formula & symmetry & method & remark & net magnetic moment μ [Bohr magnetons per atom] \\
\hline
LaPd₂Ge & R-3m & DFT (r2SCAN) & - & 0.00 \\
TaH₂ (tantalum dihydride) & P-3m1 & DFT (r2SCAN) & - & 0.00 \\
ZrW₂O₈ (zirconium tungstate) & P-3m1 & DFT (r2SCAN) & - & 0.00 \\
Li₂BaHgSb₂ & P3m1 & DFT (r2SCAN) & - & 0.00 \\
Na4PbSb2 & R-3m & r2SCAN+rVV10 & - & 0.00 \\
Na₅PrW₄O₁₆ & I4₁/a & DFT (r2SCAN) & 4f moments left out & 0.00 \\
AuC₄N₃ & P2₁/m & r2SCAN+D4 & - & 0.00 \\
Pb₂In₂IBr₅ & P1 & DFT (r2SCAN) & - & 0.00 \\
Ho2O2(CN2) & P-3m1 & DFT (r2SCAN) & 4f moments left out & 0.00 \\
LiAgBr2 & Pmn21 & DFT (r2SCAN) & - & 0.00 \\
KCdGeAs₂ & P-1 & r2SCAN+rVV10 & - & 0.00 \\
La₂TeI₂ & P-3m1 & r2SCAN+D4 & - & 0.00 \\
SrPt₂Ag₃ & P6/mmm & DFT (r2SCAN) & - & 0.00 \\
Ta₇Ga & Pm-3 & DFT (PBEsol) & - & 0.00 \\
CaInTe₂ & I4₁/amd & r2SCAN+rVV10 & - & 0.00 \\
ThTiBr4Cl4 & C2 & r2SCAN+rVV10 & - & 0.00 \\